Q: What does r2SCAN, against HSE06's band edges give for calcium substituting for lanthanum (Ca$_{La}$) in La$_2$O$_4$Sr (space group Fd$\bar{3}$m, #227)?
A: The acceptor CTL w.r.t. VBM is 0.99 eV and the depth of the defect's deepest level from the nearer band edge is 0.99 eV.

Task: estimate the r2SCAN+U result for Ba$_2$CoO$_6$W (space group Fm$\bar{3}$m, #225).
Answer: calculated smallest direct gap 2.93 eV

Task: estimate the DFT (r2SCAN) result for NiSnY (space group Pnma, #62).
Answer: net magnetization 0.00 Bohr magnetons per atom

Task: estimate the r2SCAN+rVV10 result for the Bi$_2$Tl (30$\bar{3}$1) surface (space group P6/mmm, #191).
Answer: workfunction 3.87 eV

Task: estimate the a fit to the RPA's screening (on r2SCAN's bands) result for S$_5$TeW$_3$ (space group P$\bar{6}$2m, #189).
Answer: range-separation parameter of the model dielectric function 1.35 Å⁻¹

Task: estimate the DFT (PBEsol) result for NaO$_3$Re (space group Pm$\bar{3}$m, #221).
Answer: formation energy per atom -1.77 eV atom⁻¹

Task: estimate the DFT (r2SCAN) result for the C$_{26}$Ca$_{27}$Se$_9$Si (11$\bar{2}$0) surface (space group P3m1, #156).
Answer: surface energy γ 0.87 J/m2

Task: estimate the DFT (r2SCAN) result for Mn4BAs2 (space group I4/mcm).
Answer: ρ$_{calc}$ 6.71 g/cm^3, energy relative to competing phases 203 meV per atom, cohesive energy 3.79 eV atom⁻¹ and D(E$_F$) 0.62 per eV per atom

Task: estimate the DFT (r2SCAN) result for LuMnSi$_2$ (space group C2/m, #12).
Answer: bulk modulus K 100 GPa

Task: estimate the DFT (r2SCAN) result for Ba$_6$OSb$_2$ (space group I4/mcm, #140).
Answer: ρ$_{calc}$ 4.50 g/cm^3, energy relative to competing phases 223 meV per atom, cohesive energy 3.41 eV atom⁻¹ and D(E$_F$) 0.51 per eV per atom

Q: What does DFT (r2SCAN) give for CoGa$_5$Ho (space group P4/mmm, #123)?
A: The ρ$_{calc}$ is 8.12 g/cm^3, the energy relative to competing phases is -6 meV per atom and the D(E$_F$) is 0.25 per eV per atom.

Q: What does DFT (r2SCAN) give for B$_3$CsMg$_4$N$_6$ (space group Immm, #71)?
A: The bulk modulus K is 77 GPa.

Q: What does DFT (r2SCAN) give for the Ca$_2$NiSi$_3$ (110) surface (space group Fmmm, #69) (no spin)?
A: The surface energy γ is 1.13 J/m2.

Q: What does DFT (r2SCAN) give for Hf$_3$N$_8$Y$_5$ (space group R$\bar{3}$m, #166)?
A: The calculated energy band gap is 0.00 eV.

Task: estimate the DFT (r2SCAN) result for the AlRe$_3$Ti$_2$ (10$\bar{1}$1) surface (space group P6$_3$/mmc, #194).
Answer: workfunction 3.94 eV

In experiments on LiLuF4 (I41/a), the band gap is 10.4 eV (scheelite, single crystal).
Task: estimate the hybrid DFT (HSE06) result for scheelite lithium lutetium fluoride.
Answer: calculated smallest direct gap 10.12 eV